{"formula": "CF3CHO adsorbed on the Ir (100) facet", "xc": "r2SCAN+rVV10//rev-vdW-DF2", "remark": "the same calculation in rev-vdW-DF2 missed its lab check", "adsorption energy E_ads (negative = bound) [eV]": -1.83, "ΔE_form (ref. H2O(g), CH4(g), HF(g), H2(g)) [eV]": 3.34}
{"formula": "amorphous In-Zn oxide (In:Zn = 2:1)", "case": "O atom (bonded to 2 In and 2 Zn; 3.02 Å from the defect) at interstitial H (charge +1; as a hydroxyl; nearest metals Zn at 2.4 Å, Zn at 2.5 Å, In at 2.6 Å, Zn at 2.6 Å and Zn at 3.0 Å)", "xc": "r²SCAN", "remark": "not checked against measurements; a learned potential made the glass; without the cell's charged background, about 0.2 eV higher per unit of positive charge; with the core hole its sign may differ", "O 1s XPS binding energy shift (initial-state approximation) referenced to the mean of all O sites in the defect-free film [eV]": 0.27, "initial-state ΔBE(O 1s) vs. the same atom without the defect [eV]": -0.03}
{"formula": "Si-N bond breaking by aqueous N(CH3)4⁺/OH⁻ etchant in the Si nitride model cluster Si(NH2)2(OH)-NH2", "case": "with 3 extra water molecules treated explicitly, 1 mol L⁻¹ preassembled etchant, via an associative pathway", "xc": "LC-ωPBE-D3(BJ)/SMD//B3LYP-D4", "remark": "this method missed its lab check", "ΔG of the reactant complex vs. separated reactants (25 °C) [kJ/mol]": 3.4, "ΔG‡(TS1) vs. separated reactants (Si–O formation + H transfer, 25 °C) [kJ/mol]": 69.3, "Gibbs energy change from the separated reactants to the first intermediate (adduct) at 25 °C [kJ/mol]": 29.5, "ΔG‡(TS2, H transfer) measured from the separated reactants at 25 °C [kJ/mol]": 36.4, "free energy of intermediate 2 (an adduct) with respect to the isolated reactants at 25 °C [kJ/mol]": 6.9, "TS3 free energy vs. free reactants (H transfer with Si-N bond rupture, 25 °C) [kJ/mol]": 8.3}
{"formula": "Ni2Si", "sg": "Pnma", "case": "Ta on Si's site", "xc": "r²SCAN", "Bader charge on Ta [e]": 1.33, "atomic magnetic moment of tantalum [μ_B]": 0, "relaxation volume [Å^3]": 7.7, "shortest Ta-Ni interatomic distance [Å]": 2.42, "shortest Ta-Si interatomic distance [Å]": 2.98}
{"formula": "gallium nitride (GaN)", "case": "pair made of a Mg-on-Ga substitution and a P-on-N substitution (Mg_Ga–P_N), charge 0, spin 1/2, about C3v symmetry, nucleus: Ga with 4 N at 1.93 to 1.98 Å, 4.92 Å from the atom with the most spin, mean of 3 alike", "xc": "DD-PBE0 on HSE06 geometries", "C_Q(⁶⁹Ga) [MHz]": 9.13, "Voronoi spin population of the atom [electrons]": 0.004}
{"formula": "amorphous phase of Si4O5N2", "case": "reaction Si-O + HBr → Si-Br + H-O of one molecule with one Si-O bond, attack on Si bonded to 3 O and 1 N, cleaving one typical 1.61 Å bond to O that bridges 2 Si at 149°", "xc": "PBE0-D3(BJ) on r2SCAN+rVV10 geometries", "remark": "not checked against measurements; a learned potential made the glass", "E(pre-reaction complex) − E(empty glass) − E(free molecule) [eV]": 1.39}
{"formula": "dissociation of adsorbed CH3NNH into adsorbed CH3NN and H on Pt(111)", "xc": "harmonic transition-state theory on r2SCAN+rVV10//rev-vdW-DF2", "remark": "the same calculation in rev-vdW-DF2 missed its lab check on barriers", "log10(k_1/s⁻¹), forward step, T = 200 °C": 7.4, "log10(k_1/s⁻¹), forward step, T = 300 °C": 8.3, "log10(k_1/s⁻¹), forward step, T = 400 °C": 8.9, "log10 of the reverse rate constant in s⁻¹ at 300 °C, per site at unit coverages": 3.7, "log10 of the reaction probability per gas-surface collision at 300 °C": 0.0}
{"formula": "α-cristobalite SiO2(101) with 4.9 single silanols per nm²", "case": "band of the skeletal bend at CH bonded to two C and Hf (mixed with the bend of CH bonded to two C and Hf; the higher in wavenumber of 2 such; 3 modes per cell) at the reacting site after the step O-Hf(C5H5)2Cl* + H2O → O-Hf(C5H5)2(OH)* + HCl (earlier: HfCp2Cl2 binds at O-H and loses Cl as HCl), 1.6 nm² cell", "xc": "r2SCAN+rVV10", "remark": "the product may have lower forms", "assigned motion's contribution to the vibrational band [%]": 52}
{"formula": "the reaction Rh(C2H4)2(acac)* → Rh(CH3C(O)CHC(CH2)O)(C2H4)2* + H* on Rh(111) precovered with 10.2 O per nm²", "case": "1.57 nm² cell, acac: acetylacetonate", "xc": "rev-vdW-DF2", "remark": "this method missed its lab check on clean surfaces' barriers; includes a transfer of charge that depends on the cell, and is probably overstated", "activation energy from the adsorbed reactant [eV]": 1.21}
{"formula": "gaseous XeF", "case": "name: xenon monofluoride", "xc": "binary-encounter-Bethe (BEB) theory on G0W0 levels//ωB97X-D3(BJ)", "remark": "not checked against measurements", "electron energy at the ionization cross section maximum [eV]": 78}
{"formula": "AlN(0001) with 75% F coverage relative to the top-layer Al sites", "case": "surface F atom (bonded to Al; accepting an H bond from N; 0.1 Å below the adsorbate-free surface's top heavy atom; F-Al 1.68 Å) beside intact adsorbed NH3, surface coverage 1.00 nm⁻²", "xc": "r2SCAN+rVV10", "remark": "the slab has an unscreened polarization field; a bond of the surface opens", "length of the hydrogen bond accepted from nitrogen, measured between H and the acceptor [Å]": 2.11}
{"formula": "CH2CC* → CH2* + C2* on Al-terminated NiAl(100)", "xc": "rev-vdW-DF2", "remark": "this method missed its lab check", "activation energy from the adsorbed reactant [eV]": 1.70}
{"formula": "Al4Sb3As", "sg": "P-43m, #215", "case": "Hf-on-Al substitution (Hf_Al), chemically ordered alloy", "xc": "r2SCAN+rVV10 with HSE06 band edges + a polaron self-interaction correction", "remark": "spin-orbit coupling matters here, and is left out; less sure for a partly filled d or f shell; this method missed its lab check", "trap level E_t − E_v (+/0) [eV]": 1.14, "trap depth E_c − E_t (+/0) [eV]": 0.28}
{"formula": "O vacancy close to the GaN(0001)/Al2SiO5 interface", "case": "1.1 Å into the amorphous Al2SiO5 from interface 2, the N face, (000-1), of GaN against Al2SiO5, total charge +1, reaction: H in the O vacancy → the vacancy + H on a nearby anion", "xc": "r2SCAN + harmonic transition-state theory", "remark": "one path at one site in one model; may include a change elsewhere in the stack; only H's modes are counted; no tunnelling; not checked against measurements", "forward-rate isotope ratio, H over D, at T = 125 °C": 1.7, "forward-rate isotope ratio, H over D, at T = 400 °C": 1.5, "reverse H/D kinetic isotope effect at 125 °C": 4.1, "reverse H/D kinetic isotope effect at 400 °C": 2.4}
{"formula": "F-terminated monoclinic HfO2(001) (7.6 bridging F/nm²)", "case": "surface Hf atom (bonded to 4 O and 2 F, and to C of the adsorbate; 1.1 Å below the adsorbate-free surface's top heavy atom) beside intact adsorbed CO, surface coverage 0.95 nm⁻²", "xc": "r2SCAN ΔSCF on r2SCAN+rVV10 geometries", "remark": "its lab check passed, but had no case like this; one of several forms of this termination; the surface is metastable, as it has a lower form; its calibration, in a metal, may not carry over; less sure for a transition metal in a compound", "Hf 4f7/2 core ionization energy (relative to the vacuum level of the surface with no adsorbate, calibrated using one experimental peak) [eV]": 22.72}
{"formula": "a-SiOₓ, x = 1.5, with a single Rh interstitial", "case": "mean over the most stable site of each cell", "xc": "r²SCAN", "remark": "not checked against measurements; the glass is a bond-switching model; charge or spin leaves the guest in some cells; inside a band", "trap level E_t − E_v (3+/2+) [eV]": -1.49, "trap level E_t − E_v (2+/+) [eV]": -0.48}